HfRhGe (space group Pnma), r2SCAN structure, axes b < a < c by r2SCAN + Boltzmann transport with a constant mean free path (remark: not checked against measurements) → transverse orbital magnetoresistance Δρ/ρ (averaged over three axes, with field times mean free path at 100 T nm) 1.2 %, transverse orbital magnetoresistance Δρ/ρ (averaged over three axes, with field times mean free path at 1000 T nm) 31 %, longitudinal orbital magnetoresistance Δρ/ρ (averaged over three axes, with field times mean free path at 100 T nm) 0.55 %, longitudinal orbital magnetoresistance Δρ/ρ (averaged over three axes, with field times mean free path at 1000 T nm) 15 %
hexagonal NbRh3 (space group P63/mmc), r2SCAN-relaxed structure by r2SCAN + Boltzmann transport with a constant mean free path (remark: not checked against measurements) → transverse orbital magnetoresistance Δρ/ρ (averaged over three axes, with field times mean free path at 100 T nm) 2.2 %, transverse orbital magnetoresistance Δρ/ρ (averaged over three axes, with field times mean free path at 1000 T nm) 34 %, longitudinal orbital magnetoresistance Δρ/ρ (averaged over three axes, with field times mean free path at 100 T nm) 0.43 %, longitudinal orbital magnetoresistance Δρ/ρ (averaged over three axes, with field times mean free path at 1000 T nm) 5.6 %
ThCr2Si2-type BaRu2As2, r2SCAN-relaxed structure by r2SCAN + SOC + Boltzmann transport with a constant mean free path (remark: not checked against measurements) → transverse orbital magnetoresistance Δρ/ρ (averaged over three axes, with field times mean free path at 100 T nm) 0.39 %, transverse orbital magnetoresistance Δρ/ρ (averaged over three axes, with field times mean free path at 1000 T nm) 25 %, longitudinal orbital magnetoresistance Δρ/ρ (averaged over three axes, with field times mean free path at 100 T nm) 0.12 %, longitudinal orbital magnetoresistance Δρ/ρ (averaged over three axes, with field times mean free path at 1000 T nm) 4.5 %
hcp Re, r2SCAN-relaxed structure by HSE06 + Boltzmann transport with a constant mean free path (remark: not checked against measurements; the lattice has imaginary phonons at 295 K in one or more functionals) → transverse orbital magnetoresistance Δρ/ρ (averaged over three axes, with field times mean free path at 100 T nm) 1.2 %, transverse orbital magnetoresistance Δρ/ρ (averaged over three axes, with field times mean free path at 1000 T nm) 28 %, longitudinal orbital magnetoresistance Δρ/ρ (averaged over three axes, with field times mean free path at 100 T nm) 0.58 %, longitudinal orbital magnetoresistance Δρ/ρ (averaged over three axes, with field times mean free path at 1000 T nm) 12 %
Ti2GaC MAX phase, r2SCAN-relaxed structure by LAK + Boltzmann transport with a constant mean free path (remark: not checked against measurements) → transverse orbital magnetoresistance Δρ/ρ (averaged over three axes, with field times mean free path at 100 T nm) 2.0 %, transverse orbital magnetoresistance Δρ/ρ (averaged over three axes, with field times mean free path at 1000 T nm) 55 %, longitudinal orbital magnetoresistance Δρ/ρ (averaged over three axes, with field times mean free path at 100 T nm) 0.52 %, longitudinal orbital magnetoresistance Δρ/ρ (averaged over three axes, with field times mean free path at 1000 T nm) 9.1 %
orthorhombic Sr10Al4Si6O (space group Immm), relaxed using the r2SCAN functional, a the shortest axis and c the longest by PBEsol + Boltzmann transport with a constant mean free path (remark: not checked against measurements) → transverse orbital magnetoresistance Δρ/ρ (averaged over three axes, with field times mean free path at 100 T nm) 2.4 %, transverse orbital magnetoresistance Δρ/ρ (averaged over three axes, with field times mean free path at 1000 T nm) 110 %, longitudinal orbital magnetoresistance Δρ/ρ (averaged over three axes, with field times mean free path at 100 T nm) 0.71 %, longitudinal orbital magnetoresistance Δρ/ρ (averaged over three axes, with field times mean free path at 1000 T nm) 18 %
LaOs2Si2 (space group I4/mmm), r2SCAN structure by PBEsol + Boltzmann transport with a constant mean free path (remark: not checked against measurements) → transverse orbital magnetoresistance Δρ/ρ (averaged over three axes, with field times mean free path at 100 T nm) 1.0 %, transverse orbital magnetoresistance Δρ/ρ (averaged over three axes, with field times mean free path at 1000 T nm) 25 %, longitudinal orbital magnetoresistance Δρ/ρ (averaged over three axes, with field times mean free path at 100 T nm) 0.39 %, longitudinal orbital magnetoresistance Δρ/ρ (averaged over three axes, with field times mean free path at 1000 T nm) 5.3 %
monoclinic CoGe (space group C2/m), r2SCAN structure, axes b < c < a by r2SCAN + Boltzmann transport with a constant mean free path (remark: not checked against measurements) → transverse orbital magnetoresistance Δρ/ρ (averaged over three axes, with field times mean free path at 100 T nm) 0.69 %, transverse orbital magnetoresistance Δρ/ρ (averaged over three axes, with field times mean free path at 1000 T nm) 20 %, longitudinal orbital magnetoresistance Δρ/ρ (averaged over three axes, with field times mean free path at 100 T nm) 0.39 %, longitudinal orbital magnetoresistance Δρ/ρ (averaged over three axes, with field times mean free path at 1000 T nm) 12 %